ordered Ge0.5Si0.5C (R3m, No. 160), under +1.2% shear between [1-100] and [0001] / GGA-PBEsol / E(ε) − E(0): 0.562 meV atom⁻¹ / stress in shear: 1.293 GPa
WSiC2 (R3m, No. 160) / GGA-PBEsol (remark: without LO-TO splitting) / highest Γ-point phonon frequency: 781 1/cm